At the rev-vdW-DF2 level, monoclinic Mo$_3$VS$_7$Te (space group Pm) shows a volume of 18.5 Å³ per atom. According to HSE06, rhombohedral cobalt metastannate (CoSnO$_3$) (space group R$\bar{3}$) (-3% uniaxial strain along [0001]) has a volume of 11.2 Å³ per atom. At the PBEsol level, Ta2CoNiSi4 (space group Pm) shows a volume of 12.9 Å³ per atom. According to SCAN, tetragonal CsRb$_3$Pd$_2$H$_8$ (space group P$\bar{4}$) (at 4 GPa) has a volume of 17.9 Å³ per atom.